{"formula": "ordered TiTe2.5S0.5", "sg": "Pm", "xc": "DFT (LDA)", "remark": "doubtful: it includes the strain energy of another functional's geometry", "energy relative to the composition-weighted average of TiS3 and TiTe3 in their P21/m forms [meV per atom]": 19.88}